DFT results

* amorphous InGaZnO4, H on metal at an O vacancy holding two H (charge 0): DFT (r2SCAN) (remark: such values missed their lab check, which had only other elements; a learned potential made the glass; some sites aren't minima in HSE06; some sites include a lasting rearrangement of the glass) size of the quadrupole coupling C_Q of ²H (mean over the 6 sites where it's bonded to 1 In and 1 Zn) 0.058 MHz, size of the quadrupole coupling C_Q of ²H (mean over the 5 sites where it's bonded to 2 Zn) 0.060 MHz